Calculations on Fe3Re on amorphous ZrO2 with DFT (r2SCAN) (remark: a learned potential made the glass) yield a work function of the parted electrode of 4.179 eV and a unrelaxed work of separation of 2.462 J/m².

With DFT (r2SCAN), we obtain for largely disordered Hf3Ba/amorphous ZrO2, with 7 interfacial O atoms per nm² (remark: a learned potential made the glass) a work function of the parted electrode of 2.854 eV.

Calculations on Ga3La/amorphous Al2O3 with DFT (r2SCAN) (remark: a learned potential made the glass) yield a work function of the parted electrode of 2.602 eV and a unrelaxed work of separation of 1.510 J/m².

With DFT (r2SCAN), we obtain for crystalline Zr3ScN4/amorphous ZrO2 (remark: a learned potential made the glass) a work function of the parted electrode of 2.191 eV and a unrelaxed work of separation of 2.455 J/m².

With DFT (r2SCAN), we obtain for CoIn/amorphous ZrO2 (remark: a learned potential made the glass) a work function of the parted electrode of 4.137 eV and a unrelaxed work of separation of 0.434 J/m².

With DFT (r2SCAN), we obtain for crystalline TaTiN2/amorphous HfO2, with 2 interfacial O atoms per nm² (remark: a learned potential made the glass) a work function of the parted electrode of 4.516 eV and a unrelaxed work of separation of 3.652 J/m².

Calculations on Zr3Mo/amorphous Al2O3 with DFT (r2SCAN) (remark: a learned potential made the glass) yield a work function of the parted electrode of 3.419 eV and a unrelaxed work of separation of 3.084 J/m².

Calculations on TiSi/amorphous ZrO2 with DFT (r2SCAN) (remark: a learned potential made the glass) yield a work function of the parted electrode of 3.587 eV and a unrelaxed work of separation of 2.430 J/m².

Calculations on Be3Co/amorphous Al2O3 with DFT (r2SCAN) (remark: a learned potential made the glass) yield a work function of the parted electrode of 3.953 eV and a unrelaxed work of separation of 2.813 J/m².

Calculations on largely disordered Al3Ta/amorphous HfO2, with 7 interfacial O atoms per nm² with DFT (r2SCAN) (remark: a learned potential made the glass) yield a work function of the parted electrode of 4.783 eV.

With DFT (r2SCAN), we obtain for crystalline WAlC2 on amorphous Al2O3 with 4.5 O/nm² between them (remark: a learned potential made the glass) a work function of the parted electrode of 4.957 eV.

With DFT (r2SCAN), we obtain for largely disordered BeZn on amorphous ZrO2 with 7 O/nm² between them (remark: a learned potential made the glass) a work function of the parted electrode of 4.663 eV.

Calculations on crystalline MoScN2/amorphous HfO2 with DFT (r2SCAN) (remark: a learned potential made the glass) yield a work function of the parted electrode of 2.678 eV and a unrelaxed work of separation of 1.999 J/m².

Calculations on largely disordered Hf3Cu/amorphous Al2O3, with 2 interfacial O atoms per nm² with DFT (r2SCAN) (remark: a learned potential made the glass) yield a work function of the parted electrode of 3.639 eV and a unrelaxed work of separation of 3.645 J/m².

Calculations on crystalline TiN/amorphous ZrO2 with DFT (r2SCAN) (remark: a learned potential made the glass) yield a work function of the parted electrode of 2.593 eV and a unrelaxed work of separation of 1.636 J/m².

With DFT (r2SCAN), we obtain for crystalline Nb3Al/amorphous ZrO2, with 7 interfacial O atoms per nm² (remark: a learned potential made the glass) a work function of the parted electrode of 4.856 eV and a unrelaxed work of separation of 3.344 J/m².